TiN(111), with a full layer of O in the places of the next N, and H on one O in three; PBEsol ΔSCF on r2SCAN+rVV10 geometries (remark: its lab check passed, but had no case like this; an idealized termination; its calibration, in a metal, may not carry over); core-level Ti 2p3/2 binding energy (interior line, in the bulk, from the Fermi level, calibrated to one measured line) 454.76 eV
clean C54 TiSi$_{2}$(001) surface, surface Ti atom (bonded to H and 8 Si, and to C and Pt of the adsorbate; level with the adsorbate-free surface's top heavy atom) beside reacted Pt(MeCp)Me3 (split into C3H9Pt (on Si and Ti) and C6H7 (on Ti)), adsorbed at an areal density of 0.64/nm²; PBEsol ΔSCF on r2SCAN+rVV10 geometries (remark: its lab check passed, but had no case like this; the thin slab distorts; the surface is metastable, as it has a lower form; its calibration, in a metal, may not carry over; other products may be lower); core-level Ti 2p3/2 binding energy (from the Fermi level, calibrated to one measured line) 453.92 eV
amorphous HfO2 between TiN(001) electrodes with 5.2 more O per nm², Ti atom (bonded to 1 O at 1.83 Å and 5 N at 2.09 to 2.26 Å; in the electrode's outer plane) in a stack; PBEsol ΔSCF on r2SCAN geometries (remark: atoms' shifts narrowly missed their lab check; one small model of the interface; the stack has a lower, rebuilt form); core-level Ti 2p3/2 binding energy (from the Fermi level, calibrated to one measured line) 456.27 eV; core-level Ti 2p binding-energy shift (relative to the mean line inside the electrode) 0.77 eV; initial-state part of the Ti 2p shift (relative to the mean line inside the electrode) 0.53 eV; final-state (screening) part of the Ti 2p shift (relative to the mean line inside the electrode) 0.24 eV
bare anatase-phase TiO$_{2}$ (101) substrate, surface Ti atom (bonded to 5 O, and to N of the adsorbate; 0.5 Å below the adsorbate-free surface's top heavy atom) beside the adsorbed product of the step Hf(NMe2)4 → Hf(NMe2)3* + NMe2*, adsorbed at an areal density of 0.86/nm²; r2SCAN ΔSCF on r2SCAN+rVV10 geometries (remark: its lab check passed, but had no case like this; its calibration, in a metal, may not carry over; the product may have lower forms; less sure, as electrons probably drifted into a level that the hole pulls down; less sure for a transition metal in a compound); core-level Ti 2p3/2 binding energy (from the vacuum level of the adsorbate-free surface, calibrated to one measured line) 462.70 eV